DFT results

crystal, space group, theory, shear modulus [GPa], Young's modulus [GPa], Poisson ratio, density [g/cm³], hydrostatic bulk modulus [GPa], universal anisotropy index
Nb₅Rh₆Ga, Immm, r2SCAN, 89.5, 238, 0.33, 10.4, 232, 0.49
BaNi₂Sb₂, C2/m, r2SCAN, 25.3, 65.6, 0.30, 7.13, 47.9, 1.9
MgFeRh4Ga2, P4/mmm, r2SCAN, 101, 258, 0.28, 9.63, 195, 0.08
AuCr2S4, Fd-3m, r2SCAN, 24.9, 68.7, 0.38, 5.54, 96.3, 0.45
BaAgSF, P4/nmm, r2SCAN, 26.7, 69.5, 0.30, 5.83, 57.7, 0.44
CaNi₂O₄, P1̄, r²SCAN+U, 71.6, 179, 0.25, 4.63, 115, 0.74
Ru₂AuGa₃, P4/mmm, r2SCAN, 55.8, 152, 0.36, 11.7, 179, 0.56
TaWSi₄, C2/m, r2SCAN, 176, 413, 0.17, 9.47, 210, 0.57